DFT results

According to r²SCAN+rVV10, a surface Zn atom (bonded to 3 O, and to Cl of the adsorbate; 1.2 Å below the adsorbate-free surface's top heavy atom) beside intact adsorbed SiCl4 on clean amorphous InGaZnO$_4$ surface (surface coverage 0.86 nm⁻²) (remark: one small patch, and a learned potential made the glass; at best metastable, as a reacted form is lower) has a shortest bond length Zn-O of 1.83 Å, a longest bond length Zn-O of 2.05 Å and a bond length Zn-Cl (to the adsorbate) of 2.35 Å.
According to r²SCAN+rVV10, a surface Zn atom (bonded to 4 O; 1.3 Å below the adsorbate-free surface's top heavy atom; one of 2 alike) beside the adsorbed product of the step O-ZnEt* + O3 → O-Zn(OOOEt)* (earlier: ZnEt2 binds at O-H and loses Et as C2H6) on hydroxylated (0001) surface of wurtzite ZnO with 5.6 bridging OH groups per nm² (surface coverage 0.92 nm⁻²) (remark: the slab has an unscreened polarization field; the product may have lower forms) has a shortest bond length Zn-O of 1.97 Å and a longest bond length Zn-O of 2.03 Å.